Computed values

CsRb2GaAs2 (Ibam) / r²SCAN+rVV10 shifted to the HSE06 gap / refractive index at long wavelengths 2.69 / electronic permittivity 7.21 / refractive index at 589 nm 2.95 / birefringence at long wavelengths 0.203 / birefringence at 589 nm 0.463 / onset of direct absorption at 1 per μm 1.18 eV
TaNiPt (Ama2) / DFT-r2SCAN / resistivity times mean free path along worst axis 18.5 ×10⁻¹⁶ Ω m²